{"compound": "Ba2ZrTiO6", "space_group": "Fm-3m", "method": "DFT (PBEsol)", "remark": "doubtful: the cell and its end members may not have kept one structure", "E_mix (ref. BaTiO3 and BaZrO3, both R3m) [meV/atom]": -1.228}